Computed values

PET-MAD-S 1.6 (machine-learned potential) gives orthorhombic CsRb3Pt2H4 (Amm2) a formation energy of -0.35 eV/atom.

r²SCAN predicts that tetragonal MoCu4Al3 (P4/mmm) has a formation energy of -0.09 eV/atom.

PET-OMat-S (machine-learned potential) gives rhombohedral In2Ga2AlSb5 (R3m) a formation energy of -0.11 eV/atom.

HSE predicts that tetragonal YCuIn3 (I4mm) (remark: doubtful: it includes the strain energy of another functional's geometry) has a formation energy of -0.34 eV/atom.

GGA-PBEsol predicts that orthorhombic Rb2MgI3Cl (Immm) has a formation energy of -1.61 eV/atom.

r2SCAN+D4 gives monoclinic Rb2TeSOF4 (Cm) (remark: doubtful: it includes the strain energy of another functional's geometry) a formation energy of -2.04 eV/atom.

PBEsol+D3(BJ) predicts that BaAgGa (P4/nmm) (remark: doubtful: it includes the strain energy of another functional's geometry) has a formation energy of -0.26 eV/atom.

GGA-PBEsol predicts that orthorhombic CaB2S4 (Cccm) has a formation energy of -0.98 eV/atom.

revTPSS gives tetragonal NaAlSiO4 (I-4) a formation energy of -2.76 eV/atom. As measured, NaAlSiO4 (nepheline, P63) has a formation enthalpy of -2110.3 kJ/mol (single crystal).

PET-OMat-S (machine-learned potential) predicts that triclinic ZnTlAlSe3Te (P1) has a formation energy of -0.51 eV/atom.

OFR2 predicts that rhombohedral LuGaB2O6 (R-3) has a formation energy of -2.65 eV/atom.

rVV10 predicts that monoclinic PbSnSSe (C2/m) (remark: doubtful: it includes the strain energy of another functional's geometry) has a formation energy of -0.59 eV/atom.